Calculated properties

Formula & Space group & Case & Method & Remark & Result & lab value \\
\hline
Hg4SSeTe2 & I-42m & +1.2% uniaxial strain along [110] & BEEF-vdW & without LO-TO splitting & top zone-centre optical mode 200 cm-1 & - \\
InSiTe$_{2}$S & C2, No. 5 & at p = 2 GPa & HSE06+D3(BJ) & without LO-TO splitting & top zone-centre optical mode 559 cm-1 & - \\
TaNbSi2As2 & P4mm & - & DFT (r2SCAN) & - & ab-plane electron-phonon resistivity at room temperature 44.78 μΩ-cm; phonon contribution to the c-axis resistivity at room temperature 57.47 μΩ-cm; electron-phonon interaction constant lambda 0.222; mean free path l$_{e}$ of conduction electrons at room temperature 9.458 nm & - \\
LiAgTa$_{2}$O$_{6}$ & R3, No. 146 & - & DFT-PBEsol & - & atomic volume 11 Å^3/atom & - \\
La2N & P-3m1 & - & hybrid DFT (HSE06) & - & E$_{form}$ -0.9 eV atom⁻¹ & - \\
HfMoS$_{2}$Te$_{2}$ & P$\bar{6}$m2, No. 187 & - & r2SCAN+rVV10 & - & lowest optical-branch frequency at the BZ center (negative for an imaginary mode) 22.11 cm-1 & - \\
Ti$_{6}$InBi & P$\bar{6}$m2, No. 187 & - & hybrid DFT (HSE06) & doubtful: the cell and its end members may not have kept one structure & mixing enthalpy with respect to P63/mmc Ti$_{3}$In and P63/mmc Ti$_{3}$Bi -6.460 meV per atom & - \\
chalcopyrite ZnSiP$_{2}$ & - & - & DFT-PBEsol & - & theoretical density 3.443 g cm⁻³; nearest-neighbor distance averaged over all atoms 2.278 Å; lattice parameter along the a axis 5.357 Å; c-axis lattice parameter 10.45 Å; avg. NN distance at the Si site (4 neighbors) 2.255 Å & density = 3.39 g/cm³ (X-ray), a = 5.4, c = 10.441 Å (chalcopyrite, 298 K) \\
WPt$_{5}$ & P$\bar{6}$2m, No. 189 & at p = 6 GPa & HSE12s & - & atomic volume 15 Å^3/atom & - \\
RbTaSI$_{4}$ & C2, No. 5 & - & HSE06+D3 & - & theoretical E$_{g}$^dir 2.328 eV & - \\
La$_{5}$P$_{4}$As & Immm, No. 71 & - & DFT-PBEsol & - & average DOS within approximately ±0.4 eV of the Fermi level 0.217 states/eV per atom; G$_{H}$ 45.26 GPa; Young's modulus E in the Hill approximation 113.3 GPa; Poisson's ratio from the Hill-averaged bulk and shear moduli 0.252; speed of sound (longitudinal, polycrystalline) 4.993 km s⁻¹; transverse elastic wave velocity in the polycrystal 2.873 km s⁻¹ & - \\
CsGaPH & P3m1, No. 156 & - & DFT-PBEsol & - & Debye characteristic temperature from elastic data 280.5 K & - \\
VCo$_{2}$Zn & P4/mmm, No. 123 & - & hybrid DFT (HSE06) & - & atomic volume 11 Å^3/atom & - \\
TaNb$_{2}$V$_{2}$N$_{5}$ & P3m1, No. 156 & - & SevenNet-l3i5 (machine-learned potential) & - & atomic volume 10 Å^3/atom & - \\
Mg$_{2}$AgAlSe$_{4}$ & I$\bar{4}$2m, No. 121 & biaxially strained by +1.6% in the (001) plane & DFT (r2SCAN) & - & theoretical band-gap energy 2.3 eV & - \\
B$_{3}$N$_{2}$P & I$\bar{4}$m2, No. 119 & - & PET-MAD-S 1.6 (machine-learned potential) & - & G$_{H}$ 209.7 GPa; Young's modulus E in the Hill approximation 492.2 GPa; C$_{11}$ 419.4 GPa; C$_{12}$ 70.83 GPa; C$_{13}$ 203.4 GPa; C$_{33}$ 563.4 GPa & - \\
SrMgZnSi$_{2}$ & I$\bar{4}$m2, No. 119 & constrained to the SrAgZnSi$_{2}$ lattice & hybrid DFT (HSE06) & - & average DOS within approximately ±0.2 eV of the Fermi level 0.124 states/eV per atom & - \\
SrNi$_{2}$Si & R$\bar{3}$m, No. 166 & - & PBEsol+DMFT & - & largest long-lived d-shell local moment in the paramagnetic state 0.054 μB; highest instantaneous on-site magnetic moment of the d electrons 0.938 μB; mass enhancement factor 1.199 & - \\
HgZnSe2 & P3m1 & - & DFT-PBEsol & - & atomic volume 25 Å^3/atom & - \\
YCu3AgZn2 & Fmm2 & - & AM05 & doubtful: it includes the strain energy of another functional's geometry & E$_{form}$ -0.2 eV atom⁻¹ & - \\
MgTi$_{2}$Mo & P4/mmm, No. 123 & - & WC & - & E$_{form}$ 0.0 eV atom⁻¹ & - \\
WPt & P$\bar{1}$, No. 2 & - & r2SCAN-L & doubtful: it includes the strain energy of another functional's geometry & E$_{form}$ -0.1 eV atom⁻¹ & - \\
Ta$_{5}$Rh & P4/mmm, No. 123 & - & r2SCAN+SOC & - & average DOS within approximately ±0.2 eV of the Fermi level 0.789 states/eV per atom & - \\
GaSc$_{2}$Al$_{2}$N$_{5}$ & C2, No. 5 & - & HISS & - & theoretical band-gap energy 4.6 eV & - \\